Computed values

[r2SCAN+rVV10 with HSE06 band edges] MgGa2Se2S2 [R-3m], selenium antisite on the sulfur site, in the growth limit that most favours this defect: formation energy with the Fermi level at midgap = 0.04 eV
[r2SCAN] purple bronze TlMo6O17 (10-11) surface, terminated by Mo over O: WF = 5.7 eV